Calculated properties

an adlayer of cymene on Ru(10-15) (1.69 nm² cell, cymene: p-cymene) was studied in r2SCAN+rVV10//rev-vdW-DF2 (remark: not checked against measurements), where its mean adsorption energy per adsorbate (negative if bound) (0.6 per nm²) equals -3.37 eV, its mean adsorption energy per adsorbate (negative if bound) (1.2 per nm²) equals -3.06 eV, its mean adsorption energy per adsorbate (negative if bound) (1.8 per nm²) equals -2.91 eV and its mean adsorption energy per adsorbate (negative if bound) (2.4 per nm²) equals -2.35 eV.
Within r2SCAN+rVV10//rev-vdW-DF2, an adlayer of tmeda on Ni/Si-terminated NiSi(010) (axes b < a < c) (1.16 nm² cell, tmeda: tetramethylethylenediamine) (remark: not checked against measurements) is found to have a mean adsorption energy per adsorbate (negative if bound) (1.7 per nm²) of -1.31 eV and a mean adsorption energy per adsorbate (negative if bound) (2.6 per nm²) of -1.19 eV.
NO/IrSi(011), Si-terminated (axes b < a < c) (surface cell area 1.57 nm²) was studied in rev-vdW-DF2 (remark: not checked against measurements; the surface itself rearranges; lies above a mixture of thinner and denser layers in rev-vdW-DF2), where its mean adsorption energy per adsorbate (negative if bound) (8.9 per nm²) equals -1.40 eV and its mean adsorption energy per adsorbate (negative if bound) (9.5 per nm²) equals -1.34 eV.
Within RPBE//rev-vdW-DF2, AlF* on Al-terminated γ-TiAl(110) (surface cell area 1.37 nm²) (remark: not checked against measurements; at best metastable in rev-vdW-DF2; lies above a mixture of thinner and denser layers in rev-vdW-DF2) is found to have a mean adsorption energy per adsorbate (negative if bound) (11.0 per nm²) of -1.56 eV.
Within rev-vdW-DF2, NO-covered Ru/Si-terminated RuSi(110) in the CsCl structure (surface cell area 0.97 nm²) (remark: not checked against measurements) is found to have a mean adsorption energy per adsorbate (negative if bound) (1.0 per nm²) of -2.03 eV, a mean adsorption energy per adsorbate (negative if bound) (4.1 per nm²) of -1.88 eV, a mean adsorption energy per adsorbate (negative if bound) (6.2 per nm²) of -1.79 eV, a mean adsorption energy per adsorbate (negative if bound) (8.2 per nm²) of -1.73 eV, a mean adsorption energy per adsorbate (negative if bound) (9.3 per nm²) of -1.68 eV and a mean adsorption energy per adsorbate (negative if bound) (10.3 per nm²) of -1.55 eV.
Within RPBE//rev-vdW-DF2, adsorbed layer of Zn atoms on Rh(111) (surface cell area 1.01 nm²) (remark: not checked against measurements; at best metastable in rev-vdW-DF2; lies above a mixture of thinner and denser layers in rev-vdW-DF2) is found to have a mean adsorption energy per adsorbate (negative if bound) (17.9 per nm²) of -1.16 eV.
CO(ads) on NiAl(110), mixed Al–Ni termination (surface cell area 0.94 nm²) was studied in optB88-vdW//rev-vdW-DF2 (remark: not checked against measurements; a forced packing, past saturation), where its mean adsorption energy per adsorbate (negative if bound) (14.9 per nm²) equals -0.58 eV and its mean adsorption energy per adsorbate (negative if bound) (17.0 per nm²) equals -0.31 eV.
Within rev-vdW-DF2, an adlayer of CO on Si-terminated HfSi(210) (axes b < c < a) (1.07 nm² cell) (remark: not checked against measurements) is found to have a mean adsorption energy per adsorbate (negative if bound) (0.9 per nm²) of -1.44 eV, a mean adsorption energy per adsorbate (negative if bound) (3.7 per nm²) of -1.39 eV, a mean adsorption energy per adsorbate (negative if bound) (5.6 per nm²) of -1.34 eV, a mean adsorption energy per adsorbate (negative if bound) (7.5 per nm²) of -1.31 eV, a mean adsorption energy per adsorbate (negative if bound) (9.4 per nm²) of -1.21 eV and a mean adsorption energy per adsorbate (negative if bound) (11.2 per nm²) of -1.06 eV.
Within r2SCAN+rVV10//rev-vdW-DF2, chd (1,3-cyclohexadiene) adsorbed on Ir(111) (1.61 nm² cell, chd: 1,3-cyclohexadiene) (remark: not checked against measurements; at best metastable in rev-vdW-DF2; a forced packing, past saturation) is found to have a mean adsorption energy per adsorbate (negative if bound) (4.3 per nm²) of -1.20 eV and a mean adsorption energy per adsorbate (negative if bound) (5.6 per nm²) of 0.03 eV.
a layer of adsorbed CO on aluminum-terminated RuAl (100) (surface cell area 1.07 nm²) was studied in rev-vdW-DF2 (remark: not checked against measurements), where its mean adsorption energy per adsorbate (negative if bound) (0.9 per nm²) equals -0.86 eV, its mean adsorption energy per adsorbate (negative if bound) (5.6 per nm²) equals -0.86 eV, its mean adsorption energy per adsorbate (negative if bound) (7.4 per nm²) equals -0.87 eV, its mean adsorption energy per adsorbate (negative if bound) (11.2 per nm²) equals -0.84 eV, its mean adsorption energy per adsorbate (negative if bound) (13.0 per nm²) equals -0.71 eV and its mean adsorption energy per adsorbate (negative if bound) (14.9 per nm²) equals -0.57 eV.
CO(ads) on CoSi₂(110), mixed Co–Si termination (surface cell area 1.21 nm²) was studied in r2SCAN+rVV10//rev-vdW-DF2 (remark: not checked against measurements; a forced packing, past saturation), where its mean adsorption energy per adsorbate (negative if bound) (11.5 per nm²) equals -1.24 eV.
Within rev-vdW-DF2, C₂H₄ adlayer on Si-terminated RhSi(011), MnP structure type, axes chosen so that b < a < c (surface cell area 1.58 nm²) (remark: not checked against measurements; a forced packing, past saturation) is found to have a mean adsorption energy per adsorbate (negative if bound) (6.3 per nm²) of -0.68 eV and a mean adsorption energy per adsorbate (negative if bound) (7.6 per nm²) of 0.23 eV.
Within r2SCAN+rVV10//rev-vdW-DF2, a C6H5C2H5 adlayer on Mo(110) (1.75 nm² cell, PhEt: ethylbenzene) (remark: not checked against measurements) is found to have a mean adsorption energy per adsorbate (negative if bound) (0.6 per nm²) of -3.02 eV, a mean adsorption energy per adsorbate (negative if bound) (1.1 per nm²) of -2.98 eV, a mean adsorption energy per adsorbate (negative if bound) (1.7 per nm²) of -2.92 eV and a mean adsorption energy per adsorbate (negative if bound) (2.3 per nm²) of -2.79 eV.
Within RPBE//rev-vdW-DF2, CH₃ on Ni(111) (surface cell area 0.85 nm²) (remark: not checked against measurements) is found to have a mean adsorption energy per adsorbate (negative if bound) (1.2 per nm²) of -1.50 eV, a mean adsorption energy per adsorbate (negative if bound) (3.5 per nm²) of -1.45 eV, a mean adsorption energy per adsorbate (negative if bound) (4.7 per nm²) of -1.42 eV, a mean adsorption energy per adsorbate (negative if bound) (5.9 per nm²) of -1.37 eV, a mean adsorption energy per adsorbate (negative if bound) (7.1 per nm²) of -1.30 eV and a mean adsorption energy per adsorbate (negative if bound) (8.3 per nm²) of -1.25 eV.
Within optB88-vdW//rev-vdW-DF2, C₆H₆ adsorbed on Si-terminated tetragonal MoSi₂(112) (surface cell area 1.65 nm²) (remark: not checked against measurements) is found to have a mean adsorption energy per adsorbate (negative if bound) (0.6 per nm²) of -0.82 eV, a mean adsorption energy per adsorbate (negative if bound) (1.2 per nm²) of -0.79 eV and a mean adsorption energy per adsorbate (negative if bound) (1.8 per nm²) of -0.70 eV.
Within optB88-vdW//rev-vdW-DF2, CO on Co(0001) (surface cell area 0.85 nm²) (remark: not checked against measurements) is found to have a mean adsorption energy per adsorbate (negative if bound) (14.1 per nm²) of -1.45 eV.
an adlayer of NH3 on Ni-terminated δ-Ni2Si(100) (axes b < a < c) (1.05 nm² cell) was studied in optB88-vdW//rev-vdW-DF2 (remark: not checked against measurements), where its mean adsorption energy per adsorbate (negative if bound) (1.0 per nm²) equals -1.22 eV, its mean adsorption energy per adsorbate (negative if bound) (1.9 per nm²) equals -1.13 eV, its mean adsorption energy per adsorbate (negative if bound) (2.9 per nm²) equals -1.02 eV, its mean adsorption energy per adsorbate (negative if bound) (3.8 per nm²) equals -0.92 eV, its mean adsorption energy per adsorbate (negative if bound) (4.8 per nm²) equals -0.80 eV and its mean adsorption energy per adsorbate (negative if bound) (5.7 per nm²) equals -0.73 eV.
Within rev-vdW-DF2, a layer of adsorbed CH₃ on aluminum-terminated Al₃Ti (110) (surface cell area 1.4 nm²) (remark: not checked against measurements; the surface itself rearranges; at best metastable in rev-vdW-DF2; may be far too high, as forms that rebuild the surface were set aside) is found to have a mean adsorption energy per adsorbate (negative if bound) (11.4 per nm²) of -1.61 eV, a mean adsorption energy per adsorbate (negative if bound) (12.9 per nm²) of -1.46 eV and a mean adsorption energy per adsorbate (negative if bound) (13.6 per nm²) of -1.41 eV.
Within rev-vdW-DF2, the NH₃ adlayer on the Si-terminated C54 TiSi₂(111) surface (surface cell area 1.36 nm²) (remark: not checked against measurements; the surface itself rearranges; at best metastable in rev-vdW-DF2; a forced packing, past saturation) is found to have a mean adsorption energy per adsorbate (negative if bound) (5.1 per nm²) of -0.25 eV.
Within r2SCAN+rVV10//rev-vdW-DF2, a COD overlayer on Cu(111) (0.9 nm² cell, cod: 1,5-cyclooctadiene) (remark: not checked against measurements; at best metastable in rev-vdW-DF2; a forced packing, past saturation) is found to have a mean adsorption energy per adsorbate (negative if bound) (4.4 per nm²) of 1.28 eV.
Within r2SCAN+rVV10//rev-vdW-DF2, an adlayer of NH3 on Si-terminated NbSi2(10-12) (1.53 nm² cell) (remark: not checked against measurements; the surface itself rearranges) is found to have a mean adsorption energy per adsorbate (negative if bound) (2.6 per nm²) of -0.81 eV and a mean adsorption energy per adsorbate (negative if bound) (3.9 per nm²) of -0.73 eV.
a layer of CO adsorbed on the (001) face of beta-Mo₂N terminated by both molybdenum and nitrogen (surface cell area 1.08 nm²) was studied in optB88-vdW//rev-vdW-DF2 (remark: not checked against measurements; the surface itself rearranges; a forced packing, past saturation), where its mean adsorption energy per adsorbate (negative if bound) (16.7 per nm²) equals -0.77 eV.
Within optB88-vdW//rev-vdW-DF2, NO on W(110) (surface cell area 1.14 nm²) is found to have a mean adsorption energy per adsorbate (negative if bound) (7.0 per nm²) of -3.55 eV, a mean adsorption energy per adsorbate (negative if bound) (8.8 per nm²) of -3.22 eV, a mean adsorption energy per adsorbate (negative if bound) (10.5 per nm²) of -2.92 eV, a mean adsorption energy per adsorbate (negative if bound) (14.1 per nm²) of -2.57 eV and a mean adsorption energy per adsorbate (negative if bound) (15.8 per nm²) of -2.28 eV.
Within rev-vdW-DF2, AlCl(ads) on IrAl(110), mixed Al–Ir termination (surface cell area 1.02 nm²) (remark: not checked against measurements) is found to have a mean adsorption energy per adsorbate (negative if bound) (1.0 per nm²) of -3.32 eV, a mean adsorption energy per adsorbate (negative if bound) (2.9 per nm²) of -3.30 eV, a mean adsorption energy per adsorbate (negative if bound) (3.9 per nm²) of -3.31 eV, a mean adsorption energy per adsorbate (negative if bound) (4.9 per nm²) of -3.26 eV, a mean adsorption energy per adsorbate (negative if bound) (5.9 per nm²) of -3.21 eV and a mean adsorption energy per adsorbate (negative if bound) (6.8 per nm²) of -3.13 eV.
Within RPBE//rev-vdW-DF2, CO(ads) on Al₃Sc(111), mixed Al–Sc termination (surface cell area 1.16 nm²) (remark: not checked against measurements; at best metastable in rev-vdW-DF2) is found to have a mean adsorption energy per adsorbate (negative if bound) (0.9 per nm²) of -0.79 eV, a mean adsorption energy per adsorbate (negative if bound) (12.1 per nm²) of -0.16 eV and a mean adsorption energy per adsorbate (negative if bound) (13.8 per nm²) of -0.09 eV.
Within r2SCAN+rVV10//rev-vdW-DF2, NO(ads) on CoSi(100), mixed Co–Si termination (surface cell area 1.17 nm²) (remark: not checked against measurements; lies above a mixture of thinner and denser layers in rev-vdW-DF2; the energy of spin polarization is rev-vdW-DF2's; the slab's lower magnetic state isn't used) is found to have a mean adsorption energy per adsorbate (negative if bound) (11.1 per nm²) of -1.61 eV.
Within optB88-vdW//rev-vdW-DF2, an adlayer of vtms on Al-terminated θ-CuAl2(001) (1.46 nm² cell, vtms: vinyltrimethylsilane, SiC5H12) (remark: not checked against measurements; the surface itself rearranges; a forced packing, past saturation) is found to have a mean adsorption energy per adsorbate (negative if bound) (3.4 per nm²) of -1.25 eV, a mean adsorption energy per adsorbate (negative if bound) (4.1 per nm²) of -0.63 eV and a mean adsorption energy per adsorbate (negative if bound) (5.5 per nm²) of 1.89 eV.
Within rev-vdW-DF2, the CO adlayer on the Sc/Si-terminated ScSi(010) surface (c < a < b) (surface cell area 1.16 nm²) (remark: not checked against measurements; the surface itself rearranges) is found to have a mean adsorption energy per adsorbate (negative if bound) (10.3 per nm²) of -1.09 eV.
CH₃(ads) on CoAl(110), mixed Al–Co termination (surface cell area 0.91 nm²) was studied in r2SCAN+rVV10//rev-vdW-DF2 (remark: not checked against measurements; a forced packing, past saturation; the slab's lower magnetic state isn't used), where its mean adsorption energy per adsorbate (negative if bound) (13.2 per nm²) equals -0.98 eV.